DFT results

bare Ru(0001) versus AlN(0001), with NH2 on three in four of the top Al atoms and NH3 on the rest, initial uptake of bis(ethylcyclopentadienyl)ruthenium after the inhibitor butylphosphonic acid (100 Pa; a full layer wherever it stays), precursor at 10 Pa by transition-state theory on rev-vdW-DF2//r2SCAN+rVV10 (no better than guessing on published processes) (remark: this method missed its lab check on sticking probabilities; first steps on ideal surfaces, not a film's selectivity; this approach missed its lab check on selectivity; uptake on AlN may be too low; uptake on Ru(0001) may be too low) → log10(R_Ru(0001)/R_AlN) for uptake at 150 °C -49.5, log10(R_Ru(0001)/R_AlN) for uptake at 250 °C -40.3